Relaxed structures from a DFT study of SiH2Cl2 adsorbed on Ni-terminated δ-Ni2Si(100) (axes b < a < c) precovered with 5.7 Cl per nm²

They can include metastable forms and reference structures, such as a clean host or a free molecule. Learned potentials proposed many of the starting structures, and made any amorphous part.

A slab (Cl8H2Ni48Si25), relaxed in rev-vdW-DF2 with the first 32 atoms held:
83
Lattice="10.2355 0 0 -0.551 10.2207 0 0 0 25" pbc="T T F"
Ni 0.311 1.679 6
Ni 7.85 4.234 6
Ni 5.154 6.789 6
Ni 2.457 9.344 6
Ni 4.737 0.949 6.646
Ni 2.041 3.504 6.646
Ni 9.58 6.059 6.646
Ni 6.883 8.614 6.646
Si 9.008 0.055 6.872
Si 6.311 2.61 6.872
Si 3.615 5.165 6.872
Si 0.918 7.72 6.872
Si 2.542 1.332 7.232
Si -0.155 3.887 7.232
Si 7.384 6.443 7.232
Si 4.687 8.998 7.232
Ni 8.507 2.226 7.459
Ni 5.81 4.782 7.459
Ni 3.114 7.337 7.459
Ni 0.417 9.892 7.459
Ni 6.777 0.401 8.104
Ni 4.081 2.956 8.104
Ni 1.384 5.511 8.104
Ni 8.923 8.067 8.104
Ni 0.762 2.154 8.508
Ni 8.3 4.709 8.508
Ni 5.604 7.264 8.508
Ni 2.907 9.819 8.508
Ni 9.268 0.329 9.154
Ni 6.571 2.884 9.154
Ni 3.874 5.439 9.154
Ni 1.178 7.994 9.154
Si 4.989 1.21 9.302
Si 2.289 3.77 9.311
Si 9.832 6.322 9.311
Si 7.131 8.879 9.302
Si 3.369 7.607 9.729
Si 8.757 2.491 9.762
Si 6.031 5.038 9.785
Si 0.661 10.126 9.785
Ni 2.779 1.58 9.899
Ni 7.619 6.693 9.899
Ni 4.928 9.252 9.924
Ni 0.096 4.153 9.955
Ni 7.195 0.843 10.53
Ni 4.503 3.389 10.561
Ni 1.853 6.007 10.592
Ni 9.333 8.511 10.561
Ni 0.375 1.701 11.007
Ni 7.869 4.299 11.007
Ni 5.122 6.804 11.104
Ni 2.474 9.312 11.104
Ni 4.676 0.916 11.535
Ni 6.854 8.552 11.535
Ni 2.033 3.451 11.555
Ni 9.527 6.049 11.556
Si 8.388 10.216 11.948
Si 6.256 2.538 11.95
Si 3.551 5.129 12.006
Si 0.886 7.654 12.008
Ni 8.471 2.189 12.185
Si 2.492 1.28 12.273
Si -0.134 3.908 12.329
Ni 5.765 4.738 12.33
Si 7.335 6.39 12.271
Si 4.644 8.952 12.275
Ni 0.376 9.844 12.329
Ni 3.094 7.314 12.61
Ni 6.763 0.385 12.872
Ni 1.387 5.514 12.932
Ni 4.044 2.975 13.005
Ni 8.943 8.032 13.004
H 3.446 7.675 14.088
Cl 9.267 3.025 14.183
Cl 5.812 3.647 14.347
Cl 9.521 9.83 14.348
Cl 2.815 1.715 14.449
H 1.155 5.274 14.449
Cl 7.752 6.736 14.448
Cl 5.256 9.6 14.542
Si 2.343 6.518 14.68
Cl 3.628 5.507 15.926
Cl 1.27 7.755 15.922

A slab (Cl8H2Ni48Si25), relaxed in rev-vdW-DF2 with the first 32 atoms held:
83
Lattice="10.2355 0 0 -0.551 10.2207 0 0 0 25" pbc="T T F"
Ni 0.311 1.679 6
Ni 7.85 4.234 6
Ni 5.154 6.789 6
Ni 2.457 9.344 6
Ni 4.737 0.949 6.646
Ni 2.041 3.504 6.646
Ni 9.58 6.059 6.646
Ni 6.883 8.614 6.646
Si 9.008 0.055 6.872
Si 6.311 2.61 6.872
Si 3.615 5.165 6.872
Si 0.918 7.72 6.872
Si 2.542 1.332 7.232
Si -0.155 3.887 7.232
Si 7.384 6.443 7.232
Si 4.687 8.998 7.232
Ni 8.507 2.226 7.459
Ni 5.81 4.782 7.459
Ni 3.114 7.337 7.459
Ni 0.417 9.892 7.459
Ni 6.777 0.401 8.104
Ni 4.081 2.956 8.104
Ni 1.384 5.511 8.104
Ni 8.923 8.067 8.104
Ni 0.762 2.154 8.508
Ni 8.3 4.709 8.508
Ni 5.604 7.264 8.508
Ni 2.907 9.819 8.508
Ni 9.268 0.329 9.154
Ni 6.571 2.884 9.154
Ni 3.874 5.439 9.154
Ni 1.178 7.994 9.154
Si 4.988 1.214 9.271
Si 2.287 3.77 9.347
Si 9.834 6.327 9.336
Si 7.146 8.878 9.303
Si 3.37 7.601 9.716
Si 8.765 2.488 9.763
Si 6.038 5.04 9.78
Si 0.648 10.137 9.782
Ni 2.786 1.575 9.911
Ni 7.628 6.703 9.905
Ni 4.937 9.256 9.884
Ni 0.099 4.165 9.97
Ni 7.248 0.794 10.576
Ni 4.471 3.41 10.578
Ni 1.844 6.021 10.611
Ni 9.335 8.528 10.603
Ni 0.415 1.774 10.991
Ni 7.903 4.326 11.003
Ni 2.491 9.312 11.037
Ni 5.097 6.8 11.099
Ni 4.724 0.888 11.496
Ni 6.851 8.539 11.541
Ni 2.102 3.487 11.635
Ni 9.552 6.095 11.595
Si 6.326 2.56 11.787
Si 3.563 5.181 12.031
Si 0.887 7.697 12.013
Si 8.372 10.212 12.052
Ni 8.506 2.202 12.19
Si 7.331 6.345 12.243
Si 4.649 8.932 12.171
Ni 0.359 9.88 12.246
Si 2.574 1.354 12.258
Ni 5.762 4.704 12.29
Si -0.073 3.935 12.354
Ni 3.084 7.381 12.687
Ni 6.644 0.337 13.014
Ni 1.427 5.545 12.97
Ni 4.33 2.696 13.108
Ni 8.873 8.093 13.098
H 3.258 7.959 14.142
Cl 1.721 0.679 14.171
Cl 9.234 3.07 14.182
Cl 5.186 4.352 14.424
Cl 7.858 6.495 14.395
Cl 5.14 1.073 14.541
H 1.144 5.334 14.48
Cl 7.8 9.789 14.46
Si 2.112 6.766 14.703
Cl 0.65 7.968 15.565
Cl 3.199 6.139 16.331

A slab (Cl8H2Ni48Si25), relaxed in rev-vdW-DF2 with the first 32 atoms held:
83
Lattice="10.2355 0 0 -0.551 10.2207 0 0 0 25" pbc="T T F"
Ni 0.311 1.679 6
Ni 7.85 4.234 6
Ni 5.154 6.789 6
Ni 2.457 9.344 6
Ni 4.737 0.949 6.646
Ni 2.041 3.504 6.646
Ni 9.58 6.059 6.646
Ni 6.883 8.614 6.646
Si 9.008 0.055 6.872
Si 6.311 2.61 6.872
Si 3.615 5.165 6.872
Si 0.918 7.72 6.872
Si 2.542 1.332 7.232
Si -0.155 3.887 7.232
Si 7.384 6.443 7.232
Si 4.687 8.998 7.232
Ni 8.507 2.226 7.459
Ni 5.81 4.782 7.459
Ni 3.114 7.337 7.459
Ni 0.417 9.892 7.459
Ni 6.777 0.401 8.104
Ni 4.081 2.956 8.104
Ni 1.384 5.511 8.104
Ni 8.923 8.067 8.104
Ni 0.762 2.154 8.508
Ni 8.3 4.709 8.508
Ni 5.604 7.264 8.508
Ni 2.907 9.819 8.508
Ni 9.268 0.329 9.154
Ni 6.571 2.884 9.154
Ni 3.874 5.439 9.154
Ni 1.178 7.994 9.154
Si 4.986 1.221 9.291
Si 2.291 3.769 9.298
Si 9.828 6.321 9.281
Si 7.136 8.875 9.28
Si 8.76 2.494 9.727
Si 6.064 5.014 9.793
Si 3.368 7.606 9.765
Si 0.646 10.156 9.782
Ni 2.775 1.593 9.902
Ni 0.087 4.149 9.917
Ni 7.623 6.682 9.897
Ni 4.943 9.271 9.889
Ni 1.814 5.974 10.55
Ni 9.335 8.511 10.542
Ni 7.218 0.891 10.584
Ni 4.52 3.391 10.569
Ni 5.159 6.786 11.047
Ni 2.464 9.363 11.044
Ni 0.3 1.721 11.071
Ni 7.884 4.181 11.137
Ni 4.667 0.95 11.522
Ni 2.004 3.489 11.542
Ni 9.558 6.038 11.521
Ni 6.866 8.527 11.507
Si 3.569 5.131 11.89
Si 0.884 7.684 11.889
Si 8.37 10.207 11.925
Si 6.279 2.516 12.046
Si 4.657 8.976 12.176
Si 2.482 1.3 12.262
Si -0.195 3.865 12.278
Si 7.354 6.363 12.256
Ni 0.361 9.853 12.333
Ni 5.764 4.725 12.374
Ni 3.103 7.331 12.42
Ni 8.498 2.141 12.571
Ni 6.713 0.318 12.895
Ni 4.09 2.962 13.021
Ni 1.426 5.577 12.998
Ni 8.938 8.071 12.992
H 9.3 1.795 13.876
Cl 2.882 1.652 14.438
Cl 7.732 6.78 14.425
Cl 0.241 4.37 14.465
Cl 5.064 4.414 14.512
Cl 2.571 6.911 14.528
Cl -0.185 9.407 14.49
Si 8.053 1.952 14.922
H 7.161 3.116 15.116
Cl 6.85 0.205 15.158
Cl 9.284 1.884 16.578

A slab (Cl8H2Ni48Si25), relaxed in rev-vdW-DF2 with the first 32 atoms held:
83
Lattice="10.2355 0 0 -0.551 10.2207 0 0 0 25" pbc="T T F"
Ni 0.311 1.679 6
Ni 7.85 4.234 6
Ni 5.154 6.789 6
Ni 2.457 9.344 6
Ni 4.737 0.949 6.646
Ni 2.041 3.504 6.646
Ni 9.58 6.059 6.646
Ni 6.883 8.614 6.646
Si 9.008 0.055 6.872
Si 6.311 2.61 6.872
Si 3.615 5.165 6.872
Si 0.918 7.72 6.872
Si 2.542 1.332 7.232
Si -0.155 3.887 7.232
Si 7.384 6.443 7.232
Si 4.687 8.998 7.232
Ni 8.507 2.226 7.459
Ni 5.81 4.782 7.459
Ni 3.114 7.337 7.459
Ni 0.417 9.892 7.459
Ni 6.777 0.401 8.104
Ni 4.081 2.956 8.104
Ni 1.384 5.511 8.104
Ni 8.923 8.067 8.104
Ni 0.762 2.154 8.508
Ni 8.3 4.709 8.508
Ni 5.604 7.264 8.508
Ni 2.907 9.819 8.508
Ni 9.268 0.329 9.154
Ni 6.571 2.884 9.154
Ni 3.874 5.439 9.154
Ni 1.178 7.994 9.154
Si 4.992 1.209 9.293
Si 2.29 3.768 9.288
Si 9.826 6.327 9.293
Si 7.134 8.879 9.293
Si 8.75 2.496 9.773
Si 6.054 5.051 9.767
Si 3.37 7.595 9.765
Si 0.672 10.15 9.775
Ni 2.789 1.587 9.891
Ni 0.086 4.149 9.896
Ni 7.628 6.705 9.914
Ni 4.938 9.255 9.913
Ni 4.514 3.403 10.523
Ni 1.808 5.969 10.526
Ni 7.229 0.862 10.575
Ni 9.358 8.542 10.573
Ni 0.304 1.675 11.049
Ni 7.845 4.255 11.075
Ni 5.176 6.815 11.104
Ni 2.48 9.339 11.074
Ni 4.741 0.892 11.537
Ni 1.995 3.458 11.525
Ni 9.526 6.06 11.537
Ni 6.878 8.606 11.539
Si 8.983 0.03 11.95
Si 6.269 2.557 11.925
Si 3.545 5.092 11.914
Si 0.87 7.676 11.923
Si 2.547 1.31 12.206
Si -0.178 3.892 12.216
Si 7.332 6.413 12.277
Si 4.665 8.942 12.276
Ni 5.751 4.731 12.384
Ni 3.067 7.275 12.392
Ni 0.419 9.882 12.443
Ni 8.495 2.228 12.45
Ni 4.058 2.921 12.922
Ni 1.353 5.485 12.929
Ni 6.811 0.433 13.03
Ni 8.959 8.102 13.027
Cl 7.73 6.8 14.44
Cl 5.056 9.328 14.445
Cl 5.133 4.067 14.5
Cl 2.415 6.647 14.499
Cl 7.995 1.693 14.556
Cl -0.089 9.37 14.551
H 3.222 0.999 15.141
Cl 1.167 2.957 15.664
Si 2.705 1.746 16.319
H 3.734 2.599 16.956
Cl 2.001 0.404 17.7

A slab (Cl6Ni48Si24), relaxed in rev-vdW-DF2 with the first 32 atoms held:
78
Lattice="10.2355 0 0 -0.551 10.2207 0 0 0 25" pbc="T T F"
Ni 0.311 1.679 6
Ni 7.85 4.234 6
Ni 5.154 6.789 6
Ni 2.457 9.344 6
Ni 4.737 0.949 6.646
Ni 2.041 3.504 6.646
Ni 9.58 6.059 6.646
Ni 6.883 8.614 6.646
Si 9.008 0.055 6.872
Si 6.311 2.61 6.872
Si 3.615 5.165 6.872
Si 0.918 7.72 6.872
Si 2.542 1.332 7.232
Si -0.155 3.887 7.232
Si 7.384 6.443 7.232
Si 4.687 8.998 7.232
Ni 8.507 2.226 7.459
Ni 5.81 4.782 7.459
Ni 3.114 7.337 7.459
Ni 0.417 9.892 7.459
Ni 6.777 0.401 8.104
Ni 4.081 2.956 8.104
Ni 1.384 5.511 8.104
Ni 8.923 8.067 8.104
Ni 0.762 2.154 8.508
Ni 8.3 4.709 8.508
Ni 5.604 7.264 8.508
Ni 2.907 9.819 8.508
Ni 9.268 0.329 9.154
Ni 6.571 2.884 9.154
Ni 3.874 5.439 9.154
Ni 1.178 7.994 9.154
Si 4.987 1.216 9.299
Si 2.288 3.77 9.316
Si 9.832 6.321 9.316
Si 7.137 8.878 9.299
Si 8.747 2.48 9.775
Si 6.041 5.032 9.785
Si 3.361 7.598 9.764
Si 0.655 10.135 9.785
Ni 2.782 1.588 9.9
Ni 0.077 4.133 9.937
Ni 7.626 6.696 9.9
Ni 4.936 9.26 9.909
Ni 1.789 5.94 10.495
Ni 7.206 0.855 10.553
Ni 4.496 3.425 10.581
Ni 9.368 8.507 10.581
Ni 0.361 1.702 11.026
Ni 7.872 4.285 11.026
Ni 5.219 6.805 11.077
Ni 2.469 9.41 11.078
Ni 4.697 0.943 11.531
Ni 6.88 8.573 11.531
Ni 2.039 3.443 11.567
Ni 9.519 6.054 11.567
Si 8.948 0.007 11.966
Si 6.266 2.548 11.968
Si 3.557 5.116 12.054
Si 0.873 7.66 12.056
Ni 3.091 7.311 12.161
Si 4.652 8.961 12.244
Si 2.505 1.296 12.282
Ni 8.476 2.194 12.266
Si -0.132 3.911 12.317
Si 7.35 6.404 12.28
Ni 5.787 4.735 12.381
Ni 0.371 9.865 12.381
Ni 1.398 5.525 12.812
Ni 6.761 0.383 12.907
Ni 8.936 8.101 13.05
Ni 4.113 2.972 13.051
Cl 9.306 3.067 14.235
Cl 5.092 9.427 14.435
Cl 2.895 1.664 14.453
Cl 5.4 4.162 14.541
Cl 7.697 6.813 14.452
Cl -0.178 9.446 14.542
